r2SCAN meta-GGA predicts that the (001) surface of CsAuSe2S (C2/c) (14.1 Å film) has a valence band maximum below the vacuum level of 5.12 eV.
DFT (PBEsol) gives a neutral V<sub>Mn</sub> center (14-fold site) in BGe<sub>2</sub>Mn<sub>6</sub> (P-62m) (27-atom supercell) (remark: doubtful) a DOS within ~0.4 eV of E<sub>F</sub> of 0.884 states/eV per atom, a DOS spin polarization near E<sub>F</sub> of 37.23 %, a net spin magnetic moment per cell of 20.44 μ_B and a highest spin moment of any atom of 2.542 μ_B.
WC gives GeSeSnTe (11-20) (R3m) (4.2 Å thick film) (remark: doubtful: it includes the strain energy of another functional's geometry) a specific surface energy of 0.27 J/m².
r2SCAN+D3(BJ) gives lithium hexachloroiridate(IV) (R-3) a net magnetic moment μ of 0.11 μB per atom.
HSE06 hybrid DFT gives Ru<sub>3</sub>V (0001) (P6<sub>3</sub>/mmc) (4.2 Å thick film) a DOS within ~0.2 eV of E<sub>F</sub> of 0.926 states/eV per atom.
DFT (PBEsol) predicts that BiInSn<sub>3</sub> (100) (P2<sub>1</sub>/m) (7.7 Å thick film) has a specific surface energy of 0.42 J/m².
HSE03 gives AsGe<sub>2</sub>Pd<sub>6</sub> (P-62m) a DOS within ~0.2 eV of E<sub>F</sub> of 0.161 states/eV per atom.
DFT (PBEsol) predicts that a (10-11) film of Pd7Ag2 (about 11 Å thick ({311} on the underlying cubic axes)) has a unit cell dimension a of 4.776 angstrom, a lattice parameter b of 8.324 angstrom, an average nearest-neighbor distance ⟨d<sub>NN</sub>⟩ of 2.692 angstrom and a thickness excluding van der Waals radii of 9.506 angstrom.
r2SCAN meta-GGA predicts that BaTiAsPO8 (P3) has a direction-averaged hole mass m<sub>h</sub> (harmonic mean) of 3.016 mₑ, a median optical excitation energy of 9.017 eV and a mixing enthalpy with respect to P-3 BaTiAs<sub>2</sub>O<sub>8</sub> and P-3 BaTiP<sub>2</sub>O<sub>8</sub> of 4.455 meV atom⁻¹.
PBEsol+DMFT predicts that cubic thallium manganese chloride has a largest local d moment surviving at long times in the paramagnet of 4.855 μ_B and a max. instantaneous d moment of 4.869 μ_B.
HSE06+D3(BJ) predicts that a free-standing 2D crystal of neptunyl(VI) fluoride (R-3m) (layer count 1) has a direction-averaged hole mass m<sub>h</sub> (harmonic mean) of 5.242 mₑ and a highest spin moment of any atom of 0.815 μ_B.
HSE12s predicts that CaNb<sub>2</sub>O<sub>6</sub>Sr (I-42m) has a calculated VBM–CBM gap of 0.00 eV.
DFT (PBEsol) gives Pd<sub>3</sub>Ti<sub>5</sub> (110) (P4/mmm) (6.1 Å thick film) a specific surface energy of 2.12 J/m².
r2SCAN meta-GGA gives a neutral Si<sub>i</sub> center in Al<sub>3</sub>AuSi<sub>2</sub>Y<sub>3</sub> (P31m) (27-atom supercell) a DOS within ~0.4 eV of E<sub>F</sub> of 0.381 states/eV per atom.
TM predicts that GeNTa<sub>3</sub> (Cmcm) has a DOS within ~0.4 eV of E<sub>F</sub> of 0.431 states/eV per atom.
DFT-LDA predicts that Ca<sub>2</sub>GePt<sub>2</sub>Si (P2<sub>1</sub>) has a DOS within ~0.4 eV of E<sub>F</sub> of 0.296 states/eV per atom.
HSE06 hybrid DFT predicts that the (001) surface of potassium tetrachloroferrate(III) (P2<sub>1</sub>/c) (14.6 Å thick film) has a calculated VBM–CBM gap of 3.62 eV.
r2SCAN+SOC predicts that a neutral Ta<sub>Ir</sub> center in IrSiTa (Pnma) (24-atom supercell, referenced to the pure elements) (remark: doubtful: it includes the strain energy of another functional's geometry) has an E<sub>f</sub> of 2.13 eV.
optB86b-vdW gives a neutral C<sub>N</sub> center (site 3 of 3) in CN<sub>3</sub>Nb<sub>2</sub>Ti<sub>2</sub> (P4mm) (32-atom supercell) a DOS within ~0.4 eV of E<sub>F</sub> of 0.428 states/eV per atom.
r2SCAN+rVV10 predicts that the (100) surface of CaNiSb2 (P4/nmm) (10.8 Å film) has a work function of 4.22 eV.
DFT-LDA predicts that Cd<sub>3</sub>HgS<sub>10</sub>Zn<sub>6</sub> (Pm) has a direction-averaged hole mass m<sub>h</sub> (harmonic mean) of 0.420 mₑ.
MACE-MPA-0 (machine-learned potential) predicts that Fe2MnGeN (I4/mcm) (remark: not the ground state) has a polycrystalline shear modulus in the Voigt-Reuss-Hill approximation of 51.86 GPa, a Young's modulus (Voigt–Reuss–Hill average) of 135.7 GPa, an elastic stiffness coefficient c<sub>11</sub> of 235.0 GPa, an elastic stiffness coefficient c<sub>12</sub> of 57.77 GPa, an elastic stiffness coefficient c<sub>13</sub> of 76.10 GPa and an elastic stiffness coefficient c<sub>33</sub> of 178.1 GPa.
r2SCAN meta-GGA gives HfNi<sub>2</sub>Si<sub>2</sub> (100) (P4/nmm) (7.4 Å thick film) an average nearest-neighbor distance ⟨d<sub>NN</sub>⟩ of 2.344 angstrom, a slab thickness d between the centres of the outermost atoms of 5.761 angstrom and a shortest nearest-neighbor distance of 2.215 angstrom.
r2SCAN meta-GGA predicts that TiSi2C3 (P3m1) has a mean atomic volume of 11.2 A^3/atom.